{"formula": "bare TiN(100) versus amorphous SiO2 with 4.1 OH per nm²", "case": "initial uptake of tricarbonyl(1,3-cyclohexadiene)ruthenium after the inhibitor acetylacetone (enol) (100 Pa; a full layer wherever it stays), 10 Pa precursor partial pressure", "xc": "transition-state theory on r2SCAN+rVV10 (no better than guessing on published processes)", "remark": "this method missed its lab check on sticking probabilities; first steps on ideal surfaces, not a film's selectivity; one patch of a glass that a learned potential made; the limits are for a further step that takes 1 s or no time; the slab has a lower form; this approach missed its lab check on selectivity; uptake on SiO2 may be too low; uptake on TiN(100) may be too low", "lower bound on log₁₀(r_TiN(100)/r_SiO2) at 150 °C": -33.9, "lower bound on log₁₀(r_TiN(100)/r_SiO2) at 250 °C": -27.6, "lower bound on log₁₀(r_TiN(100)/r_SiO2) at 350 °C": -23.4, "log10(r_TiN(100)/r_SiO2) upper bound (150 °C)": -26.1, "log10(r_TiN(100)/r_SiO2) upper bound (250 °C)": -19.0, "log10(r_TiN(100)/r_SiO2) upper bound (350 °C)": -16.3}